Calculated properties

Formula, Case, Functional, Remark, Result
reaction Rh(MeCp)(chd)* → Rh(cyclo[CH2CHCHCHCHCH])(MeCp)* + H* on Rh(111) precovered with 7.6 CO per nm², "1.57 nm² cell, chd: 1,3-cyclohexadiene", harmonic transition-state theory on optB88-vdW//rev-vdW-DF2, "the same calculation in rev-vdW-DF2 missed its lab check on clean surfaces' barriers; the barrier may be too high, as the path starts above the reactants' lowest state; may be too fast, as any rise to the separated fragments isn't counted", log10 of the rate constant of the forward reaction in s⁻¹ at 200 °C 6.3; log10 of the rate constant of the forward reaction in s⁻¹ at 300 °C 7.5; log10 of the rate constant of the forward reaction in s⁻¹ at 400 °C 8.4
the reaction CH3OH* → CH3O* + H* on Ru(10-15) precovered with 1.2 chd per nm², "1.69 nm² cell, chd: 1,3-cyclohexadiene", harmonic transition-state theory on RPBE//rev-vdW-DF2, -, "log10 of the rate constant of the forward reaction in s⁻¹ at 200 °C 9.3; log10 of the rate constant of the forward reaction in s⁻¹ at 300 °C 9.9; log10 of the rate constant of the forward reaction in s⁻¹ at 400 °C 10.4; common logarithm of the rate constant of the back reaction in s⁻¹ per site, at 300 °C and unit coverages 2.5"